Simulation summary

Task: estimate the r2SCAN meta-GGA result for Be<sub>2</sub>ZnHgS<sub>4</sub> (P-42m, no. 111) (-1% biaxial strain in the (001) plane) (remark: without LO-TO splitting).
Answer: highest zone-center phonon frequency 546 cm⁻¹

Task: estimate the DFT (PBEsol) result for V<sub>2</sub>CN (Amm2, no. 38) (remark: without LO-TO splitting).
Answer: highest zone-center phonon frequency 758 cm⁻¹

Task: estimate the r2SCAN+D3(BJ) result for AlBrI<sub>2</sub> (Cm, no. 8) (remark: without LO-TO splitting).
Answer: highest zone-center phonon frequency 439 cm⁻¹

Task: estimate the MACE-MPA-0 (machine-learned potential) result for Lu4Ti2MgZnN2 (I4/mmm) (remark: without LO-TO splitting).
Answer: highest zone-center phonon frequency 516 cm⁻¹